First-principles data

GGA-PBE run on RhCo, (100) surface slab, about 8 Å thick ({0001} on the underlying hexagonal axes), with Ru for the outermost Co finished: near-Fermi-level density of states (DOS, window half-width ≈ 0.2 eV) = 1.528 states/eV per atom, spin polarization P close to the Fermi level = 8.24 %, largest atomic spin magnetic moment = 1.418 μ_B
PW91 run on AlRu, (110) film, about 8 Å thick, with Ga for the outermost Al finished: near-Fermi-level density of states (DOS, window half-width ≈ 0.2 eV) = 0.923 states/eV per atom
GGA-PBEsol run on CoAl2(11-20) (P-3m1, #164), 6.9 Å film finished: near-Fermi-level density of states (DOS, window half-width ≈ 0.2 eV) = 0.814 states/eV per atom, spin polarization P close to the Fermi level = -34.65 %, largest atomic spin magnetic moment = 1.123 μ_B
DFT-LDA run on Y2AlSnGe2, (100) surface slab, about 10 Å thick (on the ordered crystal's own axes) finished: near-Fermi-level density of states (DOS, window half-width ≈ 0.2 eV) = 0.516 states/eV per atom
DFT-LDA run on WGeSi, (100) surface slab, about 8 Å thick, with Pt for the outermost Ge finished: near-Fermi-level density of states (DOS, window half-width ≈ 0.2 eV) = 0.749 states/eV per atom
GGA-PBEsol run on CuAl3 (C2/m), (010) surface, 4.2 Å film (remark: doubtful: the k-mesh, or the interpolation on it, may be too coarse) finished: near-Fermi-level density of states (DOS, window half-width ≈ 0.2 eV) = 0.463 states/eV per atom
r2SCAN meta-GGA run on WTiC2(11-20) (R-3m, #166), 7.6 Å film finished: near-Fermi-level density of states (DOS, window half-width ≈ 0.2 eV) = 0.464 states/eV per atom
r2SCAN meta-GGA run on Zr2Ir(101) (I4/mcm, #140), 8.5 Å film finished: near-Fermi-level density of states (DOS, window half-width ≈ 0.2 eV) = 0.977 states/eV per atom
GGA-PBE run on CuO, (101) surface slab, about 8 Å thick, with Se for the outermost O finished: near-Fermi-level density of states (DOS, window half-width ≈ 0.2 eV) = 0.429 states/eV per atom, spin polarization P close to the Fermi level = 3.67 %, largest atomic spin magnetic moment = 0.349 μ_B
PBE+D3 run on B2 CuZn(110), 6.2 Å film finished: near-Fermi-level density of states (DOS, window half-width ≈ 0.2 eV) = 0.376 states/eV per atom
r2SCAN meta-GGA run on TiAl (P-6m2, #187) finished: near-Fermi-level density of states (DOS, window half-width ≈ 0.2 eV) = 1.130 states/eV per atom, average Fermi velocity = 3.186 10⁵ m/s
GGA-PBEsol run on LaCu2Si2(100) (I4/mmm, #139), 8.2 Å film finished: near-Fermi-level density of states (DOS, window half-width ≈ 0.2 eV) = 0.494 states/eV per atom